Relaxed structures from a DFT study of As on Si's site next to a vacancy of Si in SiC (P63mc)

They can include metastable forms and reference structures, such as a clean host or a free molecule. Learned potentials proposed many of the starting structures, and made any amorphous part.

A periodic cell (AsC200Si198, charge -2, net moment 1 μB), relaxed in DD-r2SCAN (15.1% exact exchange):
399
Lattice="15.3472 0 0 -7.6736 13.291 0 0 0 20.0951" pbc="T T T"
Si 6.139 0 0.001
Si 9.208 0 0
Si 12.277 0 0.001
Si 4.605 2.658 -0.001
Si 7.674 2.658 0
Si 10.743 2.658 0
Si 13.811 2.658 -0.001
Si -3.071 5.316 0
Si -0.001 5.316 -0.001
Si 3.07 5.316 -0.002
Si 6.139 5.316 -0.001
Si 9.208 5.316 0.001
Si -1.536 7.975 -0.002
Si 1.534 7.975 -0.001
Si 0 10.634 0
Si 3.069 10.634 0
C -0.001 0.001 1.88
C 3.069 0.001 1.881
C 6.139 0.001 1.884
C 9.208 0 1.884
C 12.276 0.001 1.883
C -1.536 2.659 1.882
C 1.534 2.659 1.88
C 4.604 2.659 1.882
C 7.673 2.659 1.884
C 10.743 2.658 1.884
C -3.07 5.316 1.883
C -0.001 5.317 1.882
C 3.069 5.317 1.882
C 6.138 5.316 1.882
C 9.208 5.316 1.884
C -4.604 7.974 1.88
C -1.534 7.974 1.88
C 1.534 7.975 1.882
C 4.603 7.974 1.88
C 7.673 7.974 1.88
C -6.139 10.633 1.878
C -3.069 10.633 1.881
C 0.001 10.633 1.882
C 3.068 10.634 1.882
C 6.137 10.633 1.88
Si -0.001 1.772 2.511
Si 3.069 1.772 2.511
Si 6.138 1.772 2.515
Si 9.208 1.772 2.515
Si 12.278 1.772 2.515
Si -1.536 4.43 2.514
Si 1.534 4.43 2.512
Si 4.604 4.431 2.513
Si 7.673 4.431 2.515
Si 10.742 4.431 2.515
Si -3.07 7.089 2.511
Si -0.001 7.089 2.513
Si 3.069 7.089 2.513
Si 6.138 7.089 2.511
Si 9.208 7.09 2.513
Si -4.606 9.748 2.512
Si -1.535 9.747 2.511
Si 1.535 9.747 2.514
Si 4.603 9.747 2.512
Si 7.673 9.748 2.512
Si -6.14 12.404 2.512
Si -3.071 12.405 2.514
Si 0 12.405 2.515
Si 3.07 12.405 2.516
Si 6.138 12.404 2.514
C -0.001 1.775 4.395
C 3.069 1.775 4.396
C 6.139 1.772 4.403
C 9.208 1.773 4.404
C 12.277 1.772 4.403
C -1.536 4.431 4.401
C 1.534 4.432 4.4
C 4.604 4.432 4.401
C 7.673 4.431 4.403
C 10.742 4.431 4.403
C -3.068 7.088 4.397
C 0 7.088 4.4
C 3.068 7.088 4.4
C 6.136 7.088 4.396
C 9.208 7.089 4.398
C -4.605 9.748 4.393
C -1.532 9.746 4.395
C 1.534 9.747 4.401
C 4.6 9.745 4.394
C 7.673 9.747 4.392
C -6.14 12.406 4.395
C -3.07 12.405 4.4
C 0 12.405 4.403
C 3.069 12.405 4.403
C 6.138 12.404 4.398
Si 0 0 5.025
Si 3.065 0 5.023
Si 9.209 -0.001 5.028
Si -1.534 2.658 5.027
Si 1.533 2.659 5.022
Si 4.602 2.659 5.023
Si 7.673 2.659 5.027
Si 10.744 2.659 5.028
Si -3.07 5.319 5.026
Si -0.001 5.317 5.025
Si 3.068 5.318 5.024
Si 6.138 5.32 5.025
Si 9.208 5.321 5.028
Si -4.603 7.978 5.022
Si -1.535 7.976 5.025
Si 1.534 7.975 5.025
Si 4.603 7.977 5.025
Si 7.67 7.979 5.022
Si -3.071 10.628 5.025
Si -0.002 10.631 5.027
Si 3.071 10.632 5.028
Si 6.138 10.629 5.027
Si 9.206 10.634 5.034
Si -1.537 13.288 5.027
Si 4.608 13.288 5.032
C 0.001 0.006 6.887
C 3.064 0.007 6.895
C 9.208 0 6.909
C -1.536 2.659 6.907
C 1.533 2.663 6.904
C 4.605 2.661 6.906
C 7.674 2.66 6.909
C 10.743 2.659 6.909
C -3.07 5.319 6.907
C -0.001 5.317 6.907
C 3.068 5.317 6.907
C 6.138 5.319 6.906
C 9.208 5.321 6.91
C -4.6 7.977 6.892
C -1.533 7.974 6.906
C 1.534 7.974 6.906
C 4.601 7.973 6.905
C 7.667 7.976 6.891
C -6.142 10.64 6.9
C -3.066 10.624 6.891
C -0.001 10.633 6.907
C 3.069 10.633 6.907
C 6.133 10.623 6.888
C -1.536 13.289 6.91
C 4.607 13.289 6.911
Si 1.526 0.878 7.51
Si 4.598 0.883 7.526
Si 7.673 0.885 7.538
Si 10.748 0.884 7.54
Si 13.822 0.878 7.549
Si -0.003 3.544 7.535
Si 3.067 3.544 7.535
Si 6.139 3.549 7.536
Si 9.209 3.55 7.539
Si 12.279 3.547 7.539
Si -1.536 6.205 7.537
Si 1.534 6.204 7.536
Si 4.603 6.206 7.537
Si 7.673 6.216 7.541
Si 10.742 6.215 7.541
Si -3.074 8.865 7.534
Si -0.001 8.862 7.538
Si 3.07 8.863 7.538
Si 6.142 8.869 7.536
Si 9.205 8.878 7.527
Si -1.544 11.511 7.549
Si 1.536 11.516 7.54
Si -4.604 11.514 7.556
Si 4.616 11.511 7.552
Si 7.662 11.52 7.586
C 9.206 8.664 9.35
C -4.445 11.559 9.338
C 1.511 0.895 9.411
C 4.63 0.927 9.426
C 7.676 0.892 9.427
C 10.742 0.89 9.428
C 13.805 0.917 9.433
C 0 3.546 9.426
C 3.068 3.548 9.427
C 6.142 3.553 9.426
C 9.209 3.551 9.428
C 12.275 3.555 9.427
C -1.532 6.204 9.427
C 1.534 6.202 9.426
C 4.6 6.203 9.427
C 7.663 6.202 9.429
C 10.752 6.204 9.43
C -3.06 8.864 9.423
C 0.004 8.859 9.427
C 3.064 8.859 9.427
C 6.126 8.862 9.422
C -1.5 11.51 9.436
C 1.535 11.519 9.428
C 4.571 11.509 9.435
C 7.521 11.592 9.352
Si 9.213 -0.001 10.045
Si 1.531 2.663 10.048
Si 7.676 2.664 10.047
Si 10.744 2.662 10.046
Si 13.806 2.662 10.048
Si -3.07 5.321 10.048
Si -0.001 5.317 10.046
Si 3.069 5.321 10.047
Si 6.139 5.324 10.048
Si 9.208 5.331 10.046
Si -1.536 7.98 10.046
Si 1.535 7.975 10.047
Si 4.607 7.983 10.045
Si -3.08 10.644 10.041
Si 0.011 10.633 10.05
Si 3.066 10.635 10.048
Si 6.175 10.659 10.029
As -4.614 13.221 10.031
Si 7.649 13.222 10.032
Si -1.52 13.278 10.048
Si 4.612 13.283 10.04
Si 4.61 2.684 10.053
Si -4.597 7.998 10.061
Si 7.66 7.999 10.058
C 6.139 0 11.934
C 9.209 0.001 11.932
C 12.278 0 11.932
C -1.534 2.662 11.934
C 1.534 2.656 11.931
C 4.603 2.662 11.935
C 7.673 2.661 11.932
C 10.743 2.661 11.932
C -3.067 5.318 11.934
C 0 5.316 11.932
C 3.068 5.317 11.933
C 6.136 5.318 11.934
C 9.208 5.321 11.933
C -4.599 7.977 11.939
C -1.533 7.974 11.933
C 1.534 7.973 11.933
C 4.602 7.975 11.933
C 7.668 7.976 11.938
C -3.065 10.631 11.934
C 0.005 10.63 11.937
C 3.066 10.63 11.936
C 6.137 10.632 11.931
C 7.673 13.288 11.93
C -4.605 13.284 11.962
C 9.21 10.619 12.094
Si -4.644 9.772 12.549
Si 7.71 9.773 12.542
Si -0.003 1.754 12.552
Si 3.067 1.776 12.563
Si 6.14 1.771 12.558
Si 9.21 1.773 12.556
Si 12.28 1.769 12.555
Si -1.536 4.429 12.56
Si 1.533 4.429 12.558
Si 4.605 4.435 12.561
Si 7.675 4.436 12.557
Si 10.742 4.435 12.556
Si -3.076 7.096 12.56
Si -0.002 7.09 12.558
Si 3.072 7.092 12.558
Si 6.144 7.098 12.559
Si 9.207 7.104 12.554
Si 1.537 9.747 12.562
Si -1.542 9.75 12.557
Si 4.617 9.754 12.553
Si -6.162 12.336 12.55
Si -3.062 12.384 12.567
Si 0.002 12.402 12.558
Si 3.074 12.403 12.555
Si 6.147 12.394 12.551
C -0.002 1.775 14.449
C 9.208 1.773 14.45
C 12.277 1.772 14.45
C 3.071 1.774 14.451
C 6.139 1.772 14.451
C -1.535 4.431 14.452
C 1.535 4.43 14.45
C 4.604 4.43 14.453
C 7.674 4.431 14.45
C 10.743 4.431 14.45
C -3.066 7.085 14.454
C 0.001 7.087 14.451
C 3.068 7.087 14.451
C 6.135 7.085 14.453
C 9.208 7.092 14.453
C -4.577 9.732 14.471
C -1.529 9.746 14.453
C 1.535 9.746 14.454
C 4.599 9.746 14.451
C 7.648 9.732 14.469
C -6.139 12.431 14.467
C -3.071 12.404 14.457
C 0 12.405 14.451
C 3.069 12.405 14.45
C 6.14 12.403 14.453
Si 9.208 10.629 15.022
Si 0.004 0 15.071
Si 9.21 -0.001 15.068
Si -1.534 2.657 15.066
Si 1.532 2.655 15.067
Si 4.604 2.658 15.069
Si 7.674 2.66 15.068
Si 10.744 2.659 15.067
Si -3.069 5.318 15.068
Si -0.001 5.316 15.068
Si 3.069 5.317 15.069
Si 6.139 5.319 15.069
Si 9.209 5.324 15.067
Si -4.599 7.98 15.073
Si -1.536 7.975 15.068
Si 1.535 7.974 15.069
Si 4.605 7.977 15.067
Si 7.668 7.982 15.071
Si -3.071 10.622 15.075
Si 0 10.631 15.069
Si 3.071 10.631 15.068
Si 6.14 10.626 15.071
Si -4.613 13.289 15.073
Si -1.537 13.289 15.07
Si 4.609 13.288 15.066
C -6.139 10.632 16.943
C 3.073 0.002 16.961
C 6.14 0.001 16.957
C 9.208 0.001 16.955
C 12.276 0.001 16.956
C 15.343 0.002 16.96
C -1.536 2.658 16.955
C 1.535 2.657 16.954
C 4.605 2.658 16.955
C 7.674 2.658 16.955
C 10.742 2.658 16.955
C -3.07 5.315 16.956
C 0 5.316 16.955
C 3.069 5.316 16.955
C 6.139 5.315 16.956
C 9.208 5.315 16.956
C -1.535 7.975 16.956
C 1.534 7.974 16.956
C 4.604 7.975 16.956
C 7.673 7.97 16.962
C 10.743 7.969 16.962
C -3.065 10.635 16.963
C 0.001 10.634 16.957
C 3.069 10.634 16.956
C 6.134 10.635 16.961
Si 1.534 0.883 17.582
Si 4.604 0.885 17.584
Si 7.674 0.886 17.582
Si 10.744 0.886 17.582
Si 13.812 0.884 17.583
Si -0.001 3.543 17.581
Si 3.069 3.543 17.581
Si 6.139 3.545 17.582
Si 9.208 3.545 17.582
Si 12.278 3.544 17.582
Si -1.536 6.203 17.582
Si 1.534 6.203 17.582
Si 4.605 6.203 17.581
Si 7.674 6.203 17.584
Si 10.742 6.203 17.584
Si -3.072 8.861 17.582
Si -0.001 8.861 17.582
Si 3.07 8.862 17.582
Si 6.141 8.862 17.581
Si 9.208 8.865 17.576
Si -4.609 11.515 17.576
Si -1.535 11.519 17.585
Si 1.535 11.519 17.582
Si 4.605 11.52 17.584
Si 7.677 11.516 17.575
C 1.534 0.887 19.473
C 4.606 0.887 19.475
C 7.674 0.887 19.474
C 10.742 0.887 19.474
C 13.81 0.887 19.475
C -0.001 3.544 19.473
C 3.07 3.544 19.473
C 6.139 3.544 19.473
C 9.208 3.544 19.474
C 12.277 3.544 19.473
C -1.535 6.202 19.473
C 1.534 6.202 19.473
C 4.604 6.202 19.473
C 7.673 6.2 19.475
C 10.742 6.2 19.475
C -3.069 8.86 19.474
C 0 8.861 19.473
C 3.069 8.861 19.473
C 6.138 8.86 19.473
C 9.208 8.861 19.471
C -4.605 11.519 19.471
C -1.533 11.52 19.476
C 1.534 11.52 19.473
C 4.602 11.52 19.475
C 7.673 11.519 19.471
Si 1.534 2.657 20.093
Si -4.606 7.975 20.093
Si 4.604 7.975 20.093
Si 7.674 7.975 20.092
Si -6.14 10.633 20.092
Si -3.071 10.634 20.093
Si 6.139 10.634 20.092
Si -4.605 13.29 20.093
Si 7.673 13.29 20.093

A periodic cell (AsC200Si198, charge -3), relaxed in DD-r2SCAN (15.1% exact exchange):
399
Lattice="15.3472 0 0 -7.6736 13.291 0 0 0 20.0951" pbc="T T T"
Si 6.139 0.001 -0.002
Si 4.604 2.659 -0.001
Si 7.673 2.659 -0.001
Si 3.07 5.317 0
Si 6.139 5.317 0
Si 9.207 5.317 0.001
Si 1.535 7.974 -0.001
Si 4.604 7.975 0
Si 7.673 7.975 0.001
Si 10.741 7.974 -0.001
Si -3.071 10.633 -0.002
Si 0 10.633 -0.002
Si 3.07 10.632 -0.001
Si 6.138 10.632 0.001
Si 9.207 10.632 -0.001
C -0.001 -0.001 1.879
C 3.07 -0.001 1.88
C 6.138 0 1.882
C 9.207 -0.001 1.879
C 12.277 -0.001 1.879
C -1.536 2.658 1.876
C 1.535 2.658 1.88
C 4.605 2.659 1.883
C 7.672 2.659 1.882
C 10.741 2.658 1.879
C -3.071 5.317 1.879
C 0 5.317 1.88
C 3.07 5.317 1.884
C 6.138 5.317 1.885
C 9.207 5.317 1.884
C -4.606 7.975 1.882
C -1.535 7.976 1.88
C 1.535 7.975 1.883
C 4.604 7.975 1.885
C 7.673 7.975 1.885
C -6.139 10.632 1.882
C -3.07 10.633 1.882
C 0 10.633 1.882
C 3.069 10.632 1.882
C 6.138 10.632 1.884
Si -0.003 1.772 2.509
Si 3.07 1.771 2.51
Si 6.139 1.772 2.515
Si 9.207 1.772 2.512
Si 12.277 1.772 2.512
Si -1.537 4.429 2.509
Si 1.534 4.43 2.511
Si 4.604 4.43 2.517
Si 7.674 4.43 2.517
Si 10.742 4.43 2.516
Si -3.071 7.089 2.512
Si -0.001 7.09 2.51
Si 3.069 7.089 2.517
Si 6.139 7.089 2.517
Si 9.208 7.088 2.518
Si -4.605 9.746 2.515
Si -1.535 9.747 2.513
Si 1.535 9.748 2.515
Si 4.604 9.748 2.517
Si 7.673 9.747 2.518
Si -6.139 12.404 2.512
Si -3.07 12.405 2.513
Si 0 12.405 2.514
Si 3.068 12.405 2.512
Si 6.138 12.405 2.516
C -0.001 1.772 4.392
C 3.072 1.77 4.396
C 6.138 1.772 4.402
C 9.204 1.77 4.394
C 12.276 1.771 4.392
C -1.536 4.43 4.392
C 1.534 4.43 4.399
C 4.603 4.43 4.405
C 7.674 4.43 4.405
C 10.743 4.43 4.399
C -3.07 7.092 4.394
C -0.001 7.093 4.396
C 3.068 7.088 4.405
C 6.138 7.089 4.405
C 9.208 7.088 4.405
C -4.605 9.747 4.402
C -1.535 9.748 4.4
C 1.534 9.747 4.402
C 4.604 9.747 4.405
C 7.672 9.747 4.405
C -6.137 12.403 4.394
C -3.069 12.404 4.4
C -0.002 12.404 4.4
C 3.065 12.403 4.394
C 6.138 12.406 4.399
Si 0.002 0 5.03
Si 6.139 0 5.028
Si 9.209 0.001 5.029
Si 12.273 0.002 5.03
Si 1.533 2.651 5.007
Si 4.604 2.657 5.029
Si 7.676 2.656 5.031
Si 10.742 2.654 5.03
Si 13.807 2.655 5.026
Si -3.069 5.318 5.03
Si -0.007 5.319 5.007
Si 3.066 5.315 5.033
Si 6.14 5.316 5.032
Si 9.213 5.313 5.036
Si -4.603 7.974 5.031
Si -1.538 7.976 5.027
Si 1.533 7.976 5.029
Si 4.604 7.976 5.032
Si 7.675 7.976 5.032
Si -6.139 10.635 5.031
Si -3.071 10.633 5.027
Si -0.001 10.634 5.028
Si 3.069 10.637 5.031
Si 6.138 10.639 5.036
Si -4.605 13.288 5.027
C 0.01 0 6.888
C 6.139 -0.001 6.907
C 12.263 0 6.886
C 1.559 2.634 6.882
C 10.735 2.646 6.886
C 13.779 2.639 6.89
C 4.604 2.656 6.907
C 7.673 2.657 6.908
C -3.065 5.325 6.888
C 3.064 5.314 6.914
C 6.138 5.316 6.911
C 9.212 5.313 6.913
C -0.009 5.35 6.882
C -4.604 7.974 6.908
C -1.535 7.981 6.905
C 1.532 7.976 6.907
C 4.603 7.975 6.911
C 7.673 7.975 6.911
C -6.14 10.633 6.908
C -3.069 10.633 6.907
C -0.001 10.633 6.907
C 3.068 10.634 6.908
C 6.138 10.638 6.913
C -4.599 13.288 6.905
C 1.53 13.289 6.906
Si 1.528 0.864 7.547
Si 4.604 0.884 7.543
Si 7.677 0.886 7.542
Si 10.75 0.89 7.542
Si 6.143 3.54 7.544
Si -1.558 6.209 7.547
Si 4.603 6.202 7.546
Si 7.679 6.2 7.545
Si -3.072 8.861 7.542
Si -0.002 8.863 7.543
Si 3.068 8.867 7.544
Si 6.139 8.868 7.545
Si 9.211 8.863 7.544
Si -4.606 11.517 7.542
Si -1.535 11.519 7.54
Si 1.536 11.522 7.542
Si 13.804 0.856 7.598
As -0.008 3.54 7.605
Si 3.078 3.543 7.562
Si 9.222 3.536 7.558
Si 12.247 3.553 7.598
Si 1.537 6.211 7.562
Si 10.754 6.194 7.558
Si 4.603 11.536 7.558
Si 7.671 11.533 7.558
C 13.815 0.689 9.349
C 12.108 3.645 9.349
C 1.539 0.881 9.422
C 4.608 0.882 9.429
C 7.67 0.883 9.429
C 10.74 0.885 9.422
C 3.101 3.533 9.438
C 6.138 3.542 9.429
C 9.176 3.532 9.438
C 0.166 3.64 9.395
C -1.538 6.209 9.422
C 1.54 6.236 9.438
C 4.604 6.203 9.43
C 7.673 6.203 9.43
C 10.736 6.239 9.438
C -3.069 8.866 9.428
C -0.002 8.866 9.429
C 3.067 8.862 9.429
C 6.138 8.861 9.43
C 9.21 8.862 9.429
C -4.599 11.517 9.428
C -1.535 11.519 9.428
C 1.53 11.518 9.429
C 4.577 11.497 9.438
C 7.701 11.495 9.438
Si 3.059 0.004 10.046
Si 6.141 0 10.048
Si 9.224 0.009 10.043
Si 12.321 0.03 10.027
Si 15.3 0.023 10.03
Si 1.512 2.663 10.043
Si 7.671 2.659 10.049
Si 10.79 2.681 10.027
Si -0.008 5.295 10.043
Si 3.059 5.311 10.047
Si 6.14 5.315 10.046
Si 9.222 5.308 10.042
Si 12.273 5.265 10.03
Si -1.537 7.964 10.046
Si 4.603 7.977 10.046
Si 7.675 7.976 10.045
Si 10.738 7.978 10.05
Si -3.07 10.633 10.048
Si 0.001 10.635 10.048
Si 3.069 10.631 10.049
Si 6.138 10.649 10.042
Si 9.208 10.628 10.05
Si 4.612 2.658 10.051
Si 1.538 7.982 10.051
C 0.002 -0.001 11.931
C 3.069 0 11.933
C 6.139 -0.001 11.934
C 9.208 0 11.932
C 12.276 0 11.93
C 1.536 2.658 11.932
C 4.607 2.655 11.937
C 7.67 2.655 11.937
C 10.742 2.658 11.93
C -3.07 5.319 11.931
C 0 5.318 11.932
C 3.068 5.316 11.935
C 6.139 5.316 11.933
C 9.21 5.316 11.933
C -4.603 7.98 11.937
C -1.535 7.975 11.933
C 1.533 7.98 11.937
C 4.603 7.975 11.933
C 7.674 7.975 11.933
C -6.134 10.632 11.937
C -3.069 10.634 11.934
C -0.001 10.634 11.934
C 3.065 10.632 11.937
C 6.139 10.635 11.933
C -1.534 2.659 12.122
Si -0.045 1.794 12.536
Si 9.225 1.779 12.549
Si 12.319 1.796 12.533
Si -1.539 4.381 12.536
Si 10.759 4.42 12.547
Si 3.084 12.416 12.549
Si 6.138 12.424 12.547
Si 3.056 1.777 12.553
Si 6.14 1.773 12.56
Si 1.52 4.422 12.55
Si 4.601 4.429 12.555
Si 7.679 4.429 12.554
Si -3.069 7.072 12.551
Si -0.002 7.075 12.553
Si 3.066 7.087 12.555
Si 6.139 7.089 12.554
Si 9.212 7.085 12.554
Si -4.605 9.746 12.56
Si -1.535 9.743 12.556
Si 1.536 9.748 12.56
Si 4.605 9.753 12.554
Si 7.672 9.752 12.554
Si -6.154 12.414 12.551
Si -3.073 12.407 12.556
Si 0.005 12.408 12.556
C 0.029 1.755 14.468
C 3.075 1.771 14.451
C 6.139 1.771 14.454
C 9.203 1.771 14.451
C 12.249 1.756 14.467
C 1.532 4.429 14.453
C 4.604 4.431 14.451
C 7.673 4.431 14.451
C 10.745 4.429 14.453
C -1.535 4.465 14.468
C -3.072 7.094 14.451
C 0.002 7.094 14.451
C 3.069 7.089 14.451
C 6.139 7.089 14.45
C 9.208 7.089 14.451
C -4.604 9.748 14.455
C -1.535 9.748 14.452
C 1.534 9.747 14.454
C 4.604 9.747 14.451
C 7.673 9.747 14.451
C -6.135 12.401 14.451
C -3.069 12.405 14.452
C -0.001 12.405 14.451
C 3.066 12.401 14.451
C 6.139 12.408 14.453
Si -1.535 2.658 15.001
Si 0.005 0.006 15.067
Si 3.066 0.001 15.064
Si 6.139 0 15.067
Si 9.211 0.002 15.063
Si 12.273 0.007 15.066
Si 1.531 2.65 15.068
Si 4.602 2.657 15.066
Si 7.676 2.657 15.065
Si 10.746 2.651 15.066
Si -3.062 5.318 15.067
Si -0.01 5.317 15.068
Si 3.062 5.313 15.064
Si 6.139 5.315 15.065
Si 9.215 5.312 15.064
Si -4.602 7.974 15.065
Si -1.536 7.972 15.064
Si 1.532 7.974 15.066
Si 4.603 7.976 15.065
Si 7.675 7.976 15.065
Si -6.139 10.636 15.065
Si -3.07 10.633 15.067
Si -0.001 10.634 15.067
Si 3.069 10.636 15.065
Si 6.139 10.642 15.064
C -1.535 2.658 16.936
C 3.069 0 16.955
C 6.139 0 16.956
C 9.208 0 16.955
C 1.539 2.661 16.962
C 4.604 2.659 16.956
C 7.673 2.659 16.956
C 10.738 2.661 16.961
C 0.004 5.319 16.962
C 3.071 5.317 16.956
C 6.138 5.317 16.955
C 9.206 5.317 16.956
C 12.273 5.32 16.961
C -1.535 7.975 16.955
C 1.535 7.975 16.956
C 4.604 7.975 16.955
C 7.673 7.975 16.955
C 10.741 7.975 16.956
C -3.07 10.633 16.956
C -0.001 10.633 16.956
C 3.07 10.632 16.956
C 6.138 10.631 16.956
C 9.207 10.632 16.956
C 4.604 13.286 16.961
C 7.673 13.286 16.961
Si 1.531 0.888 17.579
Si 4.603 0.887 17.58
Si 7.675 0.887 17.58
Si 10.746 0.888 17.579
Si 13.812 0.892 17.571
Si -0.006 3.541 17.571
Si 3.067 3.545 17.582
Si 6.139 3.544 17.58
Si 9.21 3.545 17.582
Si 12.283 3.541 17.571
Si -1.535 6.199 17.579
Si 1.534 6.201 17.582
Si 4.603 6.202 17.58
Si 7.674 6.202 17.58
Si 10.743 6.201 17.582
Si -3.07 8.859 17.58
Si 0 8.86 17.58
Si 3.069 8.861 17.58
Si 6.139 8.862 17.58
Si 9.208 8.861 17.58
Si -4.606 11.52 17.58
Si -1.535 11.519 17.581
Si 1.536 11.52 17.58
Si 4.605 11.52 17.582
Si 7.672 11.52 17.582
C 1.535 0.886 19.473
C 4.604 0.887 19.473
C 7.673 0.887 19.473
C 10.742 0.886 19.473
C 13.812 0.886 19.47
C -0.001 3.544 19.47
C 3.071 3.546 19.475
C 6.138 3.545 19.474
C 9.206 3.546 19.475
C 12.277 3.544 19.47
C -1.535 6.203 19.473
C 1.536 6.203 19.475
C 4.604 6.203 19.474
C 7.672 6.203 19.474
C 10.74 6.203 19.475
C -3.071 8.861 19.473
C 0 8.861 19.473
C 3.07 8.86 19.474
C 6.138 8.86 19.474
C 9.207 8.86 19.473
C -4.605 11.518 19.473
C -1.535 11.519 19.474
C 1.535 11.518 19.473
C 4.604 11.517 19.475
C 7.673 11.517 19.475
Si 3.068 0 20.092
Si 9.209 0.001 20.092
Si 12.278 0.001 20.091
Si 15.345 0 20.091
Si -1.536 2.658 20.089
Si 1.533 2.659 20.09
Si 10.744 2.659 20.091
Si -0.001 5.315 20.09
Si 12.277 5.315 20.091
Si -1.535 7.974 20.092
